* Pd2TiO6 [P-31m]: PBEsol elastic constant C33 237.3 GPa, elastic constant C44 148.7 GPa, Poisson's ratio (Hill average) 0.295, longitudinal speed of sound in a polycrystal 7.555 km/s, transverse speed of sound in a polycrystal 4.072 km/s, elastic Debye temperature 621.8 K
* Be3CdS3Te [R3m]: PBEsol elastic constant C33 120.1 GPa, elastic constant C44 31.58 GPa, Poisson's ratio (Hill average) 0.286, longitudinal speed of sound in a polycrystal 5.451 km/s, transverse speed of sound in a polycrystal 2.982 km/s, elastic Debye temperature 374.2 K
* W4V2C3N3 [P3m1]: r2SCAN elastic constant C33 849.5 GPa, elastic constant C44 226.2 GPa, Poisson's ratio (Hill average) 0.224, longitudinal speed of sound in a polycrystal 7.385 km/s, transverse speed of sound in a polycrystal 4.407 km/s, elastic Debye temperature 677.2 K
* AlInO3 [R3c]: PBEsol elastic constant C33 250.6 GPa, elastic constant C44 93.67 GPa, highest zone-centre vibration of the computed cell 676.3 cm⁻¹, Poisson's ratio (Hill average) 0.263, longitudinal speed of sound in a polycrystal 7.166 km/s, transverse speed of sound in a polycrystal 4.062 km/s
* Sc4SrBaO8 [P-31m]: PBEsol elastic constant C33 113.7 GPa, elastic constant C44 34.45 GPa, Poisson's ratio (Hill average) 0.434
* Pd5AuSb [P4/mmm]: PBEsol elastic constant C33 207.2 GPa, elastic constant C44 68.18 GPa, Poisson's ratio (Hill average) 0.377, longitudinal speed of sound in a polycrystal 4.348 km/s, transverse speed of sound in a polycrystal 1.931 km/s, elastic Debye temperature 254.2 K
* PtCoCa2N [P4/mmm]: PBEsol elastic constant C33 367.6 GPa, elastic constant C44 36.61 GPa, Poisson's ratio (Hill average) 0.292, longitudinal speed of sound in a polycrystal 4.850 km/s, transverse speed of sound in a polycrystal 2.628 km/s, elastic Debye temperature 341.0 K
* PbV4C2As [P-6m2], on the lattice of V4GaC2As: r2SCAN elastic constant C33 403.5 GPa, elastic constant C44 143.0 GPa, Poisson's ratio (Hill average) 0.296, longitudinal speed of sound in a polycrystal 6.896 km/s, transverse speed of sound in a polycrystal 3.711 km/s, elastic Debye temperature 541.8 K
* Sc2FeAl4Sn2 [I4/mmm]: PBEsol elastic constant C33 181.7 GPa, elastic constant C44 21.49 GPa, Poisson's ratio (Hill average) 0.301, longitudinal speed of sound in a polycrystal 5.454 km/s, transverse speed of sound in a polycrystal 2.911 km/s, elastic Debye temperature 365.9 K
* In4Y6CdMg [P4/mmm]: r2SCAN elastic constant C33 78.26 GPa, elastic constant C44 51.76 GPa, Poisson's ratio (Hill average) 0.276, longitudinal speed of sound in a polycrystal 4.144 km/s, transverse speed of sound in a polycrystal 2.304 km/s, elastic Debye temperature 256.3 K
* ZnYKCl6 [P312]: BEEF-vdW elastic constant C33 20.18 GPa, elastic constant C44 8.01 GPa, Poisson's ratio (Hill average) 0.329, longitudinal speed of sound in a polycrystal 3.452 km/s, transverse speed of sound in a polycrystal 1.741 km/s, elastic Debye temperature 187.0 K
* HfAl2BaO6 [R-3]: r2SCAN elastic constant C33 190.5 GPa, elastic constant C44 24.57 GPa, Poisson's ratio (Hill average) 0.293, longitudinal speed of sound in a polycrystal 5.967 km/s, transverse speed of sound in a polycrystal 3.226 km/s, elastic Debye temperature 441.9 K
* Mg4Sb2N [I4/mmm]: PBEsol elastic constant C33 122.5 GPa, elastic constant C44 6.92 GPa, Poisson's ratio (Hill average) 0.368, longitudinal speed of sound in a polycrystal 4.585 km/s, transverse speed of sound in a polycrystal 2.092 km/s, elastic Debye temperature 262.3 K
* InScTe2 [R-3m]: HSE06 elastic constant C33 58.38 GPa, elastic constant C44 27.11 GPa, Poisson's ratio (Hill average) 0.237, longitudinal speed of sound in a polycrystal 3.386 km/s, transverse speed of sound in a polycrystal 1.988 km/s, elastic Debye temperature 208.8 K
* Ga2IrZr5 [I4/mmm]: r2SCAN elastic constant C33 147.4 GPa, elastic constant C44 60.05 GPa, Poisson's ratio (Hill average) 0.335, longitudinal speed of sound in a polycrystal 4.679 km/s, transverse speed of sound in a polycrystal 2.333 km/s, elastic Debye temperature 291.1 K
* Rb2GeBr4 [I4/mmm], on the lattice of Cs2GeBr4: r2SCAN elastic constant C33 16.14 GPa, elastic constant C44 5.25 GPa, Poisson's ratio (Hill average) 0.231, longitudinal speed of sound in a polycrystal 2.497 km/s, transverse speed of sound in a polycrystal 1.477 km/s, elastic Debye temperature 143.1 K